## TaN in P-6m2, dissolved Ag, rich limits set by the pure elements or spontaneous vacancies, ignoring other compounds
DFT (r2SCAN) results
remark: this method missed its lab check
equilibrium activation energy for diffusion by the Ta vacancy mechanism, relative to its most stable site (Ta-rich limit): 6.12 eV
N-rich equilibrium activation enthalpy of diffusion via V_Ta, with its most stable site as the zero of energy: 3.46 eV

## tantalum heminitride in P3̄1m, #162, solute Cu atoms, chemical potentials bounded by the elemental phases or spontaneous vacancy formation, competing compounds not considered
DFT (r2SCAN) results
remark: this method missed its lab check
equilibrium activation energy for diffusion by the Ta vacancy mechanism, relative to its most stable site (Ta-rich limit): 5.71 eV
N-rich equilibrium activation enthalpy of diffusion via V_Ta, with its most stable site as the zero of energy: 4.17 eV